1. cubic Y<sub>2</sub>O<sub>3</sub>, iron replacing yttrium, charge -2, spin 3/2, on the Y site with 6 O at a mean 2.28 Å, about C1 symmetry, nucleus: Y with 6 O at 2.25 to 2.36 Å, 3.2 Å from the atom with the most spin, mean of 2 alike: PBEsol on HSE06 geometries (remark: hardly checked against measurements for such a metal; the isotropic part lacks core polarization) isotropic part of the ⁸⁹Y hyperfine tensor 3.79 MHz, ⁸⁹Y dipolar hyperfine coupling constant T (A∥ = A<sub>iso</sub> + 2T) 0.34 MHz